Calculated properties

crystal	system	theory	remark	log10 of the net rate per site in s⁻¹ at 150 °C, for this reaction in the absence of competing ones	log10 of the net rate per site in s⁻¹ at 250 °C, for this reaction in the absence of competing ones	log10 of the net rate per site in s⁻¹ at 350 °C, for this reaction in the absence of competing ones
α-cristobalite SiO2(101) with 4.9 single silanols per nm²	reaction O-H* + Ru(EtCp)2 → O-Ru(EtCp)* + EtCpH (Ru(EtCp)2 = bis(ethylcyclopentadienyl)ruthenium) at a full inhibitor layer of (dimethylamino)trimethylsilane (bound by SiMe3(NMe2) + H* → SiC3H9* + C2H7N; 2.5 per nm²), 1.63 nm² cell, gas at 10 Pa	transition-state theory on r2SCAN+rVV10	not checked against measurements; a higher saddle may lie on the way; with estimated vibrations	-40.8	-33.7	-28.8